| Crystal | Case | Functional | Remark | Nearest-neighbour distance of F [Å] | Coordination of F |
|---|---|---|---|---|---|
| added fluorine atom in amorphous W4N | cell average, transition state limiting the easiest long-range path | r²SCAN | a learned potential made the glass | 2.04 | 3.3 |